Simulation summary

When an m-HfO2 (100) slab in vacuum (P21/c, 6 cation layers) (3 H2O(ads) per side per cell, cell area 27 Å²) is calculated with r2SCAN+rVV10 (remark: not checked against measurements; some molecules are loosely bound and turn easily; sensitive to the arrangement of H; the k-mesh can miss a band edge), the electron affinity (EA) from the bulk conduction band minimum, higher-vacuum-level face is 3.18 eV and the EA (bulk band edge, lower-vacuum-level surface) is 1.95 eV.

We ran ωB97M-V//ωB97X-D3(BJ) on the gas-phase dissociative electron attachment e⁻ + TaCl4(StBu) → TaCl4 + StBu⁻ (remark: not checked against measurements) and found that its E_th (thermochemical, 0 K) is 0.54 eV.